Calculated properties

With DFT (r2SCAN), we obtain for SiGeO$_{4}$ (space group #82) (1 + 1 superlattice) a highest Γ-point phonon frequency of the simulation cell of 1030 cm-1. With hybrid DFT (HSE06), we obtain for MgCdZn$_{2}$Se$_{3}$S (space group #8) a highest Γ-point phonon frequency of the simulation cell of 335.5 cm-1 and a ΔH$_{mix}$ relative to MgCdZn$_{2}$Se$_{4}$ (I$\bar{4}$2m) and MgCdZn$_{2}$S$_{4}$ (I$\bar{4}$2m) of 4.000 meV atom⁻¹.